When the (10-11) face of gray antimony (Sb) (18.0 Å film) is calculated with PBE+D3(BJ), the surface energy per unit area is 0.52 J m-2. When the (100) surface of ε-Ag3Sn in Pmmn (7.3 Å film) is calculated with PBE, the surface energy per unit area is 0.58 J m-2.